Calculated properties

According to r²SCAN, Rh3Pt (P4/mmm, tetragonal) has an enthalpy of formation of -0.02 eV/atom.

According to r2SCAN+SOC, the point defect Sn_Ga in LaIr2Ga2 (I4/mmm, tetragonal) (substituted fraction x = 1/10) (remark: doubtful: it includes the strain energy of another functional's geometry) has a ΔE_sub of 0.63 eV.

According to HSE, the point defect Vac_V× in Zr2V3Pt (P63/mmc, hexagonal) (36 atoms per supercell) has a mean density of states in a window of roughly ±0.4 eV centred on EF of 0.630 states/eV per atom.

According to r²SCAN, the point defect Al_Hg (site 1 of 2) in Hg2Zn3Te5 (Cm, monoclinic) (substituted fraction x = 1/6) has a length of lattice vector a of 7.750 Å, a lattice constant b of 4.447 Å, a c-axis length of 18.26 Å, an average distance from the dopant site to its 4 nearest neighbors of 2.638 Å and a relative change in volume per atom of -0.163 %.

According to GW (G₀W₀@r2SCAN), the point defect Mo_V in MgVO3 (Cmcm, orthorhombic) (substituted fraction x = 1/6) has a calculated E_LUMO − E_HOMO of 2.729 eV.

According to GGA-PBEsol, an orthorhombic dicobalt silicide(110) slab (thickness t = 8.8 Å) has a mean density of states in a window of roughly ±0.2 eV centred on EF of 1.041 states/eV per atom, a spin polarization P close to the Fermi level of -33.90 % and a largest on-site spin moment of 1.049 Bohr magnetons.

At the r²SCAN level, a lead hexafluorozirconate(110) slab (Cmme, orthorhombic) (thickness t = 12.5 Å) shows a γ_surf of 0.39 J m⁻².

At the r²SCAN level, a Ta2NbIn2Se6(10-11) slab (R32, rhombohedral) (thickness t = 10.1 Å) shows a γ_surf of 0.85 J m⁻².

According to GGA-PBEsol, a ScNb2Si2(100) slab (P4/mbm, tetragonal) (thickness t = 17.1 Å) has a mean density of states in a window of roughly ±0.2 eV centred on EF of 0.695 states/eV per atom.

According to DD-r2SCANH, the point defect Sn_Pb in SrPb2Te3 (C2/m, monoclinic) (substituted fraction x = 1/10) has a calculated widest gap in the density of states around EF of 1.822 eV and a calculated E_LUMO − E_HOMO of 1.822 eV.

According to r2SCAN+D3(BJ)-ATM, the point defect In_Ag× (site 1 of 2) in Ag2In (Pnma, orthorhombic) (Ag-rich limit, 24-atom supercell) has a formation energy E_f of 0.59 eV.

According to GGA-PBEsol, Ti2AlO5 (Cmcm, orthorhombic) has a Debye temperature from elastic constants of 685.3 K.